Task: estimate the HSE06 ΔSCF on r2SCAN+rVV10 geometries result for a Ga atom (in a molecule with no bond to the surface; bonded to 3 C) of intact adsorbed GaEt3 on amorphous SiO2 with 4.1 OH groups/nm² (adsorbed at an areal density of 0.69/nm²) (remark: its lab check passed, but had no case like this; one small patch, and a learned potential made the glass; the surface is metastable, as it has a lower form; its calibration, in a metal, may not carry over).
Answer: core-level Ga 2p3/2 binding energy (from the vacuum level of the adsorbate-free surface, calibrated to one measured line) 1121.32 eV

Task: estimate the HSE06 ΔSCF on r2SCAN+rVV10 geometries result for a surface Ga atom (bonded to 3 N, and to O of the adsorbate; level with the adsorbate-free surface's top heavy atom) beside intact adsorbed EtOH on bare GaN(10-10) surface (adsorbed at an areal density of 1.01/nm²) (remark: its lab check passed, but had no case like this; its calibration, in a metal, may not carry over; at best metastable, as a reacted form is lower).
Answer: core-level Ga 2p3/2 binding energy (from the vacuum level of the adsorbate-free surface, calibrated to one measured line) 1121.85 eV

Task: estimate the HSE06 ΔSCF on r2SCAN+rVV10 geometries result for a surface Ga atom (bonded to 4 O, and to N of the adsorbate; 2.0 Å below the adsorbate-free surface's top heavy atom) beside intact adsorbed In(NMe2)3 on clean a-InGaZnO4 slab (adsorbed at an areal density of 0.86/nm²) (remark: its lab check passed, but had no case like this; one small patch, and a learned potential made the glass; its calibration, in a metal, may not carry over).
Answer: core-level Ga 2p3/2 binding energy (from the vacuum level of the adsorbate-free surface, calibrated to one measured line) 1123.33 eV

Task: estimate the HSE06 ΔSCF on r2SCAN+rVV10 geometries result for a Ga atom (in GaHO; bonded to O, and to 4 O of the surface) of the adsorbed product of the step (O)2GaEt* + H2O → (O)2Ga(OH)* + C2H6 (earlier: GaEt3 binds at O-H and loses Et as C2H6, then the grafted group loses Et as C2H6 to another O-H) on hydroxylated β-Ga2O3(010), with 5.8 terminal OH and 5.8 bridging OH per nm² (coverage 0.73 per nm²) (remark: its lab check passed, but had no case like this; its calibration, in a metal, may not carry over; the product may have lower forms).
Answer: core-level Ga 2p3/2 binding energy (from the vacuum level of the adsorbate-free surface, calibrated to one measured line) 1122.61 eV

Task: estimate the PBEsol ΔSCF on r2SCAN+rVV10 geometries result for a surface Ga atom (bonded to 3 As, and to Cl of the adsorbate; 0.2 Å below the adsorbate-free surface's top heavy atom) beside reacted SiCl4 (split into Cl3Si (on As) and Cl (on Ga)) on bare GaAs(110) (coverage 0.74 per nm²) (remark: its lab check passed, but had no case like this; its calibration, in a metal, may not carry over; other products may be lower).
Answer: core-level Ga 2p3/2 binding energy (from the vacuum level of the adsorbate-free surface, calibrated to one measured line) 1121.82 eV